First-principles data

Formula & Space group & Case & Functional & Remark & Result & experimental value \\
\hline
Na$_{2}$LiSc$_{3}$S$_{6}$ & P2/m & point defect Sb$_\text{Sc}$ (site 1 of 2), 1 of 6 replaced & HSE & - & computed largest energy gap near the Fermi level 1.337 eV; computed HOMO-LUMO gap 1.337 eV & - \\
theta-Al$_{2}$O$_{3}$(100) surface & - & 5.8 Å thick layer & r2SCAN+D3(BJ)-ATM & - & VBM depth below vacuum 7.32 eV & - \\
CoSO & P3m1 & - & PBE+D3(BJ) & - & average DOS within approximately ±0.2 eV of the Fermi level 0.977 states/eV per atom; mean Fermi velocity ⟨v$_{F}$⟩ 1.947 10⁵ m/s; degree of spin polarisation around E$_{F}$ -17.26 %; largest atomic spin magnetic moment 0.154 Bohr magnetons & - \\
AgFeO$_{2}$ & R$\bar{3}$m & point defect Mn$_\text{Fe}$, doped with 14.3% manganese & GGA-PBEsol & - & average DOS within approximately ±0.4 eV of the Fermi level 0.601 states/eV per atom; degree of spin polarisation around E$_{F}$ -79.54 %; net magnetic moment of the simulation cell (spin only) 8.42 Bohr magnetons; largest atomic spin magnetic moment 2.415 Bohr magnetons & - \\
PtCdSb$_{3}$ & I4mm & - & GGA-PBE & - & computed band gap 0.00 eV & - \\
CoNi$_{3}$Si$_{8}$ & C2/m & point defect V$_\text{Si}^{0}$ (site 2 of 4), 36-atom cell, chemical potentials of the pure elements & r²SCAN & - & defect formation energy 1.06 eV & - \\
ordered Mg$_{0.5}$Zn$_{0.5}$O & R3m & point defect V$_\text{Zn}^{0}$, 28-atom cell, chemical potentials of the pure elements & MACE-MPA-0 (machine-learned potential) & - & defect formation energy 4.59 eV & - \\
CdCl$_{2}$(001) surface & Pnnm & 9.7 Å thick layer & rSCAN & - & E$_{vac}$ − E$_{CBM}$ 4.69 eV & - \\
LiNbO3 & C2/c & (001) surface, 19.6 Å film & PBE0@PBE & - & VBM depth below vacuum 7.84 eV & - \\
ZnGe$_{2}$O$_{5}$ & Cmcm & - & r²SCAN & - & Debye temperature from elastic constants 541.2 K & - \\
scheelite LuVO$_{4}$ & - & point defect H$_\text{i}^{0}$, 24-atom supercell & GGA-PBE & - & net magnetic moment of the simulation cell (spin only) 0.999 Bohr magnetons; largest atomic spin magnetic moment 0.864 Bohr magnetons & - \\
face-centered cubic Mg(311) surface & - & 6.8 Å thick layer & GGA-PBEsol & - & γ$_{surf}$ 0.80 J/m2 & Mg (P63/mmc): mean surface energy = 0.79 J/m² \\
ordered CdSe$_{0.5}$Te$_{0.5}$(11$\bar{2}$0) surface & P3m1 & 6.8 Å thick layer & GGA-PBE & - & computed band gap 1.65 eV & - \\
Na6Cl5Br & C2/m & neutral Cl vacancy (site 1 of 3), 36-atom cell, from the pure elements & RPBE & doubtful: it includes the strain energy of another functional's geometry & defect formation energy 4.27 eV & - \\
MnFeSSe & Pmm2 & sheet, 1 layer & HSEsol & - & computed band gap 0.00 eV & - \\
TiNbRu$_{2}$(110) surface & P4/mmm & 8.7 Å thick layer & PET-OMat-S (machine-learned potential) & - & γ$_{surf}$ 2.26 J/m2 & - \\
ordered In$_{0.75}$Ga$_{0.25}$As & R3m & - & WC & - & computed HOMO-LUMO gap 0.000 eV & - \\
CuZnSn(110) surface & Fmmm & 4.5 Å thick layer & PET-MAD-S 1.6 (machine-learned potential) & - & γ$_{surf}$ 0.72 J/m2 & - \\
ZrWAlC & P$\bar{6}$m2 & point defect V$_\text{Zr}^{0}$, 32-atom supercell & GGA-PBEsol & - & average DOS within approximately ±0.4 eV of the Fermi level 0.540 states/eV per atom & - \\
Mo2SeTe3 & P-6m2 & - & HSE & - & computed largest energy gap near the Fermi level 0.757 eV; computed HOMO-LUMO gap 0.757 eV & - \\
PbSe & Cmcm & sheet, 4 layers & DFT-LDA & - & E$_{vac}$ − E$_{CBM}$ 3.93 eV & PbSe (Fm-3m): electron affinity = 4.2 eV \\
TiTaCN(11$\bar{2}$0) surface & R3m & 7.7 Å thick layer & GGA-PBEsol & - & average DOS within approximately ±0.2 eV of the Fermi level 0.435 states/eV per atom & - \\
ordered Ge$_{0.75}$Si$_{0.25}$ & P6$_{3}$mc & point defect Al$_\text{Ge}$ (next to 1 Ge and 3 Si), biaxial ε$_{∥}$ = -1.6% on (0001), 16.7% Al & GGA-PBE & doubtful & net magnetic moment of the simulation cell (spin only) 0.221 Bohr magnetons; largest atomic spin magnetic moment 0.117 Bohr magnetons & - \\
GeSi$_{3}$C$_{3}$Sn & R3m & point defect H$_\text{i}^{0}$, 32-atom cell, chemical potentials of the pure elements & PET-OMat-S (machine-learned potential) & - & defect formation energy 0.84 eV & - \\